monolayer MoS2 on a polar monolayer of α-In2Se3-type Ga2S3, 2×2 on √3×√3 cells, rotated by 30°, the polar layer strained to fit | r2SCAN+rVV10 (remark: not checked against measurements) | biaxial strain of the α-In2Se3-type Ga2S3 layer: 1.92 % | magnitude of the electrostatic potential step across a lone α-In2Se3-type Ga2S3 layer on this lattice: 1.538 V | biaxial lattice strain on MoS2: 0.00 %